| formula | symmetry | system | functional | result | expt. |
|---|---|---|---|---|---|
| chalcopyrite CuAlSe2 | I-42d | - | HSE | lattice parameter a 5.622 angstrom; unit-cell parameter c 11.02 angstrom; crystallographic density D_x 4.736 g/cc; mean nearest-neighbour (NN) spacing 2.407 angstrom; Cu–neighbour distance averaged over the 4 closest atoms 2.442 angstrom | a = 5.617, c = 10.92 Å (chalcopyrite, 298 K), density 4.69 g/cm³ (chalcopyrite, 298 K) |
| Ca4MgIn3 | No. 166 | Hg-for-In substitution (14-fold site), 1-in-12 replacement | r²SCAN | lattice parameter a 5.435 angstrom; unit-cell parameter c 26.80 angstrom; mean distance between the dopant and its 14 nearest neighbours 3.547 angstrom; relative variation of the volume per atom -0.581 % | - |
| cadmium dibromide | No. 12 | - | HSE06+D3 | lattice parameter a 4.021 angstrom; unit-cell parameter c 38.56 angstrom; crystallographic density D_x 5.024 g/cc; mean nearest-neighbour (NN) spacing 2.792 angstrom; Br–neighbour distance averaged over the 3 closest atoms 2.792 angstrom | CdBr2 (C19, R-3m): density 5.192 g/cm³ |
| TiVAl2 | No. 123 | Nb-for-Ti substitution, 1-in-9 replacement | r²SCAN | lattice parameter a 2.731 angstrom; unit-cell parameter c 8.079 angstrom; mean distance between the dopant and its 12 nearest neighbours 2.817 angstrom; relative variation of the volume per atom 0.263 % | - |
| HfZr4NbN6 | No. 156 | Se-for-N substitution (site 6 of 6), 1-in-18 replacement | r²SCAN | lattice parameter a 3.256 angstrom; unit-cell parameter c 15.98 angstrom; mean distance between the dopant and its 6 nearest neighbours 2.593 angstrom; relative variation of the volume per atom 4.099 % | - |
| HfTa3C2 | No. 164 | - | r²SCAN | lattice parameter a 6.293 angstrom; unit-cell parameter c 5.026 angstrom | - |
| LaNi8P2 | No. 12 | - | r²SCAN | lattice parameter a 10.92 angstrom; unit cell dimension b 3.692 angstrom; unit-cell parameter c 8.708 angstrom | - |
| two-layer pseudowollastonite (monocalcium silicate) | - | - | r²SCAN | lattice parameter a 11.81 angstrom; unit cell dimension b 6.846 angstrom; unit-cell parameter c 10.51 angstrom; lattice angle β of the conventional cell 111.3 ° | - |
| Ni4PdAl3 | No. 123 | - | r²SCAN | lattice parameter a 3.844 angstrom; unit-cell parameter c 6.473 angstrom; crystallographic density D_x 7.330 g/cc; mean nearest-neighbour (NN) spacing 2.474 angstrom; Al–neighbour distance averaged over the 12 closest atoms 2.564 angstrom | - |
| Cd7HgS6Se2 | P3m1 | - | r²SCAN | lattice parameter a 4.210 angstrom; unit-cell parameter c 27.42 angstrom | - |
| Ti4GeN3 | No. 194 | Sn-for-Ge substitution, 25% Sn doping | r²SCAN | lattice parameter a 3.017 angstrom; unit-cell parameter c 22.88 angstrom; mean distance between the dopant and its 12 nearest neighbours 2.971 angstrom; relative variation of the volume per atom 1.604 % | - |
| Ga2NP | No. 8 | Si-for-Ga substitution (site 1 of 6), 1-in-12 replacement | r²SCAN | lattice parameter a 18.06 angstrom; unit cell dimension b 3.552 angstrom; unit-cell parameter c 5.740 angstrom; mean distance between the dopant and its 3 nearest neighbours 1.802 angstrom; relative variation of the volume per atom -0.347 % | - |
| HfNH | F-43m | As substituting for N, 5% As | HSE | lattice parameter a 4.985 angstrom; mean distance between the dopant and its 4 nearest neighbours 2.478 angstrom; relative variation of the volume per atom 3.333 % | - |
| MgVO3 | No. 63 | Fe-for-vanadium substitution, 1-in-8 replacement | r²SCAN | lattice parameter a 5.249 angstrom; unit cell dimension b 10.13 angstrom; unit-cell parameter c 5.223 angstrom; mean distance between the dopant and the closest atom 1.727 angstrom; relative variation of the volume per atom 0.160 % | - |
| wolframite-type magnesium molybdate | No. 13 | Hf-for-Mg substitution, 1-in-4 replacement | r²SCAN | lattice parameter a 4.735 angstrom; unit cell dimension b 5.683 angstrom; unit-cell parameter c 4.963 angstrom; mean distance between the dopant and its 6 nearest neighbours 2.088 angstrom; relative variation of the volume per atom 2.226 % | - |
| LuScTa2O8 | No. 3 | Zr-for-Ta substitution (site 2 of 2), 1-in-4 replacement | r²SCAN | lattice parameter a 4.966 angstrom; unit cell dimension b 5.705 angstrom; unit-cell parameter c 5.215 angstrom; mean distance between the dopant and its 6 nearest neighbours 2.108 angstrom; relative variation of the volume per atom 1.481 % | - |